Simulation summary

According to HSE06, the (001) surface of YFe4Sn6 [I-42m] (14.1 Å film) has a magnetic moment per atom of 0.94 μB/atom.

At the r2SCAN level, a (001)-oriented Mn2NiPt6 surface [Fmmm] (5.8 Å film) (remark: not the ground state) shows a magnetic moment per atom of 1.14 μB/atom.

At the PBEsol level, a (10-11)-oriented Ge6Mn6Y surface [P6/mmm] (3.9 Å film) shows a magnetic moment per atom of 0.31 μB/atom.

According to r2SCAN, the (11-20) surface of potassium chromite (KCrO2) [P6_3/mmc] (7.6 Å film) (remark: not the ground state) has a magnetic moment per atom of 0.75 μB/atom.

At the HSE06+D3(BJ) level, a two-dimensional structure of S2Se4Sn2V [Cm] (1 layer) shows a magnetic moment per atom of 0.11 μB/atom.

At the r2SCAN level, a (110)-oriented F3InV surface [C2/m] (11.1 Å film) shows a magnetic moment per atom of 0.51 μB/atom.

According to PBEsol, a (11-20)-oriented RbSe2Sm surface [R-3m] (4.3 Å film) has a magnetic moment per atom of 1.25 μB/atom.

At the r2SCAN level, ScTi3Co6Ni2 [R3m] (remark: doubtful) shows a magnetic moment per atom of 0.51 μB/atom.

At the HSE06 level, a (110) film of TiVO4 (about 14 Å thick ({112} on the underlying tetragonal axes), with Se for the outermost O) shows a magnetic moment per atom of 0.17 μB/atom.

At the r2SCAN+D3(BJ) level, a two-dimensional structure of HfS2Se2V [Cm] (2 layers) shows a magnetic moment per atom of 0.18 μB/atom.

According to HSE06, the (110) surface of manganese(II) diarsenate (Mn2As2O7) [C2/m] (10.4 Å film) (remark: not the ground state) has a magnetic moment per atom of 0.91 μB/atom.

According to PBEsol, O12ReU3 [Im-3m] has a magnetic moment per atom of 0.05 μB/atom.

According to TASK, a (100)-oriented MnRu3 surface [Pmmn] (8.3 Å film) (remark: doubtful) has a magnetic moment per atom of 0.45 μB/atom.

At the PBEsol level, Cs2K2O4Os [C2/m] shows a magnetic moment per atom of 0.22 μB/atom.

According to PBEsol, terbium oxide telluride (Tb2O2Te) [I4/mmm] has a magnetic moment per atom of 2.40 μB/atom.

According to MVS, CaIr2O6 [P-31m] has a magnetic moment per atom of 0.44 μB/atom.